Simulation summary

## In7NAs6 in R3m
DFT-PBEsol results
calculated E_g: 0.00 eV